Calculated properties

With rev-vdW-DF2, we obtain for an ordered monolayer of the phosphonic acid C8H19O3P (R-PO(OH)2 → RPO3H* + ½ H2, R = octyl) on bare Al(111) substrate (coverage 4.15 molecules nm⁻², 2 per surface cell) a number of tail bonds in the gauche conformation of 0 per cell, a number of adsorbate–surface bonds averaged over the molecules of 2 per molecule and an avg. bond length, adsorbate O to substrate Al of 1.95 Å. With rev-vdW-DF2, we obtain for an ordered monolayer of the thiol C6H5F9S (R-SH → RS* + ½ H2, R = 1H,1H,2H,2H-perfluorohexyl) on pristine (100) face of TiN (coverage 2.8 molecules nm⁻², 1 per surface cell) a number of tail bonds in the gauche conformation of 0 per cell, a number of adsorbate–surface bonds averaged over the molecules of 2 per molecule and an avg. bond length, adsorbate S to substrate Ti of 2.63 Å. Calculations on an ordered monolayer of the thiol C12H23F3S (R-SH → RS* + H*, R = 12,12,12-trifluorododecyl, H* on a surface anion) on uncoated rutile-phase SnO2(110) (coverage 2.33 molecules nm⁻², 1 per surface cell) with rev-vdW-DF2 (remark: sensitive to the slab's thickness) yield a number of tail bonds in the gauche conformation of 0 per cell, a number of adsorbate–surface bonds averaged over the molecules of 1 per molecule and a S(molecule)–Sn(surface) bond length of 2.50 Å. Calculations on an ordered monolayer of the amine C12H27N (R-NH2 → RNH2*, R = dodecyl) on clean β-Ga2O3(010) (coverage 1.46 molecules nm⁻², 1 per surface cell) with rev-vdW-DF2 yield a number of tail bonds in the gauche conformation of 0 per cell, a number of adsorbate–surface bonds averaged over the molecules of 1 per molecule and a N(molecule)–Ga(surface) bond length of 2.01 Å. With rev-vdW-DF2, we obtain for an ordered monolayer of the carboxylic acid C12H25NO2 (R-COOH → RCOO* + H*, R = 11-aminoundecyl, H* on a surface anion) on alpha-phase Al2O3 with a clean exposed (0001) plane (coverage 3.41 molecules nm⁻², 2 per surface cell) a number of tail bonds in the gauche conformation of 0 per cell, a number of adsorbate–surface bonds averaged over the molecules of 1.5 per molecule and an avg. bond length, adsorbate O to substrate Al of 1.84 Å. Calculations on an ordered monolayer of the sulfonic acid C4H10O3S (R-SO3H → RSO3* + ½ H2, R = butyl) on bare Au(111) (3.43 molecules per nm², 1 per cell) with rev-vdW-DF2 (remark: without the herringbone reconstruction) yield a number of tail bonds in the gauche conformation of 0 per cell, a number of adsorbate–surface bonds averaged over the molecules of 2 per molecule and an avg. bond length, adsorbate O to substrate Au of 2.29 Å. Calculations on an ordered monolayer of the amine C10H6F17N (R-NH2 → RNH2*, R = 1H,1H,2H,2H-perfluorodecyl) on bare Ru(0001) substrate (coverage 2.65 molecules nm⁻², 1 per surface cell) with rev-vdW-DF2 yield a number of tail bonds in the gauche conformation of 0 per cell, a number of adsorbate–surface bonds averaged over the molecules of 1 per molecule and a N(molecule)–Ru(surface) bond length of 2.23 Å. Calculations on an ordered monolayer of the thiol C12H26S (R-SH → RS* + ½ H2, R = dodecyl) on bare WC(0001), ending in W (coverage 3.9 molecules nm⁻², 2 per surface cell) with rev-vdW-DF2 yield a number of tail bonds in the gauche conformation of 0 per cell, a number of adsorbate–surface bonds averaged over the molecules of 3 per molecule and an avg. bond length, adsorbate S to substrate W of 2.51 Å. Calculations on an ordered monolayer of the alcohol C10H5F17O (R-OH → RO* + H*, R = 1H,1H,2H,2H-perfluorodecyl, H* on a surface anion) on bare tetragonal SrTiO3(001), SrO-ended (coverage 1.65 molecules nm⁻², 1 per surface cell) with rev-vdW-DF2 yield a number of tail bonds in the gauche conformation of 1 per cell, a number of adsorbate–surface bonds averaged over the molecules of 4 per molecule, an avg. bond length, adsorbate O to substrate Sr of 2.62 Å and an avg. bond length, adsorbate F to substrate Sr of 2.92 Å. With rev-vdW-DF2, we obtain for an ordered monolayer of the phosphonic acid C12H27O3P (R-PO(OH)2 → RPO3H* + ½ H2, R = dodecyl) on bare Ti(0001) (3.85 molecules per nm², 2 per cell) (remark: r2SCAN+rVV10's magnetism here may be an artefact; a packing that reacted further is lower, so the layer may not last; without spin, though the layer may be magnetic) a number of tail bonds in the gauche conformation of 0 per cell, a number of adsorbate–surface bonds averaged over the molecules of 4 per molecule and an avg. bond length, adsorbate O to substrate Ti of 2.20 Å. Calculations on an ordered monolayer of the carboxylic acid C13H26O2 (R-COOH → RCOO* + H*, R = dodecyl, H* on a surface anion) on bare rutile TiO2(110) (5.23 molecules per nm², 2 per cell) with rev-vdW-DF2 (remark: sensitive to the slab's thickness; not every molecule is bonded to the surface; protons moved, so the layer isn't quite the equation's product) yield a number of tail bonds in the gauche conformation of 0 per cell, a number of adsorbate–surface bonds averaged over the molecules of 1 per molecule and an avg. bond length, adsorbate O to substrate Ti of 2.06 Å. Calculations on an ordered monolayer of the carboxylic acid C11H5F17O2 (R-COOH → RCOO* + H*, R = 1H,1H,2H,2H-perfluorodecyl, H* on a surface anion) on bare GaN(10-10) (2.03 molecules per nm², 1 per cell) with rev-vdW-DF2 yield a number of tail bonds in the gauche conformation of 0 per cell, a number of adsorbate–surface bonds averaged over the molecules of 2 per molecule and an avg. bond length, adsorbate O to substrate Ga of 1.97 Å. Calculations on an ordered monolayer of the phosphonic acid C11H26NO3P (R-PO(OH)2 → RPO3H* + ½ H2, R = 11-aminoundecyl) on bare Ta(110) substrate (coverage 4.35 molecules nm⁻², 1 per surface cell) with rev-vdW-DF2 yield a number of tail bonds in the gauche conformation of 0 per cell, a number of adsorbate–surface bonds averaged over the molecules of 2 per molecule and an avg. bond length, adsorbate O to substrate Ta of 2.13 Å. With rev-vdW-DF2, we obtain for an ordered monolayer of the amine C18H39N (R-NH2 → RNH2*, R = octadecyl) on bare Cu(110) substrate (coverage 3.72 molecules nm⁻², 1 per surface cell) a number of tail bonds in the gauche conformation of 0 per cell, a number of adsorbate–surface bonds averaged over the molecules of 1 per molecule and a N(molecule)–Cu(surface) bond length of 2.11 Å. With rev-vdW-DF2, we obtain for an ordered monolayer of the phosphonic acid C10H6F17O3P (R-PO(OH)2 → RPO3* + H2, R = 1H,1H,2H,2H-perfluorodecyl) on bare Ag(111) (2.32 molecules per nm², 1 per cell) a number of tail bonds in the gauche conformation of 0 per cell, a number of adsorbate–surface bonds averaged over the molecules of 4 per molecule and an avg. bond length, adsorbate O to substrate Ag of 2.27 Å. With rev-vdW-DF2, we obtain for an ordered monolayer of the carboxylic acid C12H22O2 (R-COOH → RCOO* + ½ H2, R = undec-10-enyl) on bare Rh(111) substrate (coverage 4.02 molecules nm⁻², 1 per surface cell) a number of tail bonds in the gauche conformation of 0 per cell, a number of adsorbate–surface bonds averaged over the molecules of 2 per molecule and an avg. bond length, adsorbate O to substrate Rh of 2.08 Å. Calculations on an ordered monolayer of the alcohol C8H18O (R-OH → RO* + ½ H2, R = octyl) on bare Ir(111) (3.93 molecules per nm², 1 per cell) with rev-vdW-DF2 yield a number of tail bonds in the gauche conformation of 0 per cell, a number of adsorbate–surface bonds averaged over the molecules of 1 per molecule and an O(molecule)–Ir(surface) bond length of 2.00 Å. Calculations on an ordered monolayer of the sulfonic acid C8H18O3S (R-SO3H → RSO3* + H*, R = octyl, H* on a surface anion) on pristine (10-10) face of AlN (coverage 4.32 molecules nm⁻², 2 per surface cell) with rev-vdW-DF2 yield a number of tail bonds in the gauche conformation of 0 per cell, a number of adsorbate–surface bonds averaged over the molecules of 1.5 per molecule and an avg. bond length, adsorbate O to substrate Al of 1.85 Å. With rev-vdW-DF2, we obtain for an ordered monolayer of the silanetriol C10H7F17O3Si (O-H* + R-Si(OH)3 → O-Si(OH)2R* + H2O, R = 1H,1H,2H,2H-perfluorodecyl) on 4H-SiC(0001) slab whose top Si atoms each carry one OH (coverage 3.49 molecules nm⁻², 2 per surface cell) (remark: on the hexagonally stacked one of this polytype's two terraces; the silanes aren't cross-linked) a number of tail bonds in the gauche conformation of 0 per cell, a number of adsorbate–surface bonds averaged over the molecules of 1 per molecule and an avg. bond length, adsorbate Si to substrate O of 1.63 Å. With rev-vdW-DF2, we obtain for an ordered monolayer of the phosphonic acid C12H27O3P (R-PO(OH)2 → RPO3H* + ½ H2, R = dodecyl) on pristine (100) face of TiC (coverage 3.57 molecules nm⁻², 1 per surface cell) a number of tail bonds in the gauche conformation of 0 per cell, a number of adsorbate–surface bonds averaged over the molecules of 2 per molecule and an avg. bond length, adsorbate O to substrate Ti of 2.06 Å.